With rev-vdW-DF2, we obtain for an isolated Au adatom on a freestanding 2H-phase WSe2 monolayer biaxially stretched by 4% a preferred charge state when the Fermi level lies at the middle of the band gap of 0.00 e.